DFT results

Q: What does PBEsol on r2SCAN geometries give for Ca diffusing by the vacancy mechanism in Ti2CN in I4_1/amd (ordered alloy, substitutional on the Ti site, paired with a Ti vacancy) (remark: not checked against measurements; activation energies built on it missed their lab check)?
A: The 3D migration barrier is 4.48 eV and the E_saddle,max (solute hops) − E_min (solute–vacancy pair) is 3.65 eV.

Q: What does r2SCAN meta-GGA give for diffusion of the pair of substitutional Co and a vacancy on Ni sites along the Σ5 (310)[001] symmetric tilt grain boundary in CsCl-type NiAl (remark: not checked against measurements; a lower path may exist)?
A: The barrier height for diffusive migration along [001] is 1.46 eV, the barrier height for diffusive migration along [1-30] is 3.24 eV, the migration barrier along the easiest direction, referenced to bulk is -1.74 eV and the migration barrier in the easiest direction minus the bulk's, plus the segregation energy is -1.78 eV.

Task: estimate the RPBE on r2SCAN geometries result for Sn interstitial migration in nickel disilicide in Fm-3m (remark: not checked against measurements).
Answer: 3D migration barrier 1.69 eV and transition-state solution energy of Sn, highest saddle, vs. elemental bulk Sn 6.44 eV

Task: estimate the optB86b-vdW on r2SCAN geometries result for Si diffusing by the vacancy mechanism in molybdenum monocarbide in P-6m2 (occupying the C lattice site, associated with a missing C atom) (remark: not checked against measurements; activation energies built on it missed their lab check).
Answer: barrier to migration parallel to the (001) plane 2.41 eV, upper bound on the migration barrier for three-dimensional diffusion 5.12 eV and E_saddle,max (solute hops) − E_min (solute–vacancy pair) 1.73 eV

Q: What does r2SCAN meta-GGA give for Mo interstitial migration in ruthenium monosilicide in Pm-3m (remark: not checked against measurements; a lower path may be missing)?
A: The 3D migration barrier is 1.34 eV, the transition-state solution energy of Mo, highest saddle, vs. elemental bulk Mo is 9.24 eV and the activation energy for migration as a true interstitial, with no stop on a host atom's site is 0.50 eV.

Q: What does DFT (PBEsol) give for He interstitial migration in theta-tantalum(III) nitride (path: the lowest for long-range travel along one line) (remark: not checked against measurements)?
A: The migration barrier is 1.07 eV, the pressure derivative of the migration barrier, dE_m/dP is -0.1 Å3, the rate of change of the diffusion barrier with equibiaxial tensile strain in the (001) plane is -41 meV/% and the strain sensitivity of the diffusion (migration) barrier, ∂Em/∂ε, uniaxial stress along [100], tension positive is -14 meV/%.

Task: estimate the PBEsol on r2SCAN geometries result for Ru diffusing by the vacancy mechanism in titanium disilicide in Cmcm (on the Ti site, paired with a V_Ti, axes a < c < b) (remark: not checked against measurements; an upper bound; activation energies built on it missed their lab check).
Answer: energy barrier for migration parallel to [100] 4.49 eV, upper bound on the migration barrier within the (010) plane 4.97 eV and E_saddle,max (solute hops) − E_min (solute–vacancy pair) 3.79 eV

Task: estimate the r2SCAN meta-GGA result for Ta diffusing by the vacancy mechanism in TiRu in Pm-3m (from substitutional Ta on the Ru sublattice plus an Ru vacancy, the most stable pair having Ta on an Ti site) (remark: not checked against measurements; an upper bound; activation energies built on it missed their lab check).
Answer: 3D migration barrier 4.08 eV and E_saddle,max (solute hops) − E_min (solute–vacancy pair) 2.18 eV